DFT results

HfTi₅N₅ (C2/m) by r²SCAN → bulk modulus K 248 GPa
PtAg₂ (Immm), (101) facet by r²SCAN+rVV10 → work function φ 4.89 eV